Simulation summary

| formula | space group | case | functional | remark | result |
|---|---|---|---|---|---|
| Ti2Al3Co3 | R-3m | on the lattice of Ti2Al3Pt3 | BEEF-vdW | doubtful: the average over energy may be far from the value at the Fermi level itself, and can even change the other way | mean density of states in a window of roughly ±0.4 eV centred on E_F 1.031 states/eV per atom |
| Li3SbSSe3 | No. 160 | - | DFT-LDA | - | effective mass of electrons 0.51 m0 |
| Hf2Rh2Zn | No. 71 | - | SevenNet-l3i5 (machine-learned potential) | - | V/N 17.6 A^3/atom |
| Ni2CuAl6 | No. 71 | - | MACE-MPA-0 (machine-learned potential) | - | lowest ω_opt(Γ) (< 0 if imaginary) 126.4 cm⁻¹ |
| Na2MgGeS4 | No. 121 | - | GGA-PBEsol | - | V/N 20.1 A^3/atom |
| ordered MgS0.25Se0.75 | No. 38 | - | mTASK | - | calculated bandgap 5.59 eV |
| Ni7Sb | No. 225 | - | GGA-PBEsol | - | V/N 11.4 A^3/atom |
| zinc-blende cobalt mononitride | - | under biaxial strain of +2% in the (110) plane, other dimensions fixed | r²SCAN | - | mean density of states in a window of roughly ±0.2 eV centred on E_F 0.750 states/eV per atom; Fermi-surface average of v_F 4.835 10⁵ m/s; strain energy 12.81 meV atom⁻¹; ⟨σ_∥⟩ (tension positive) 10.74 GPa |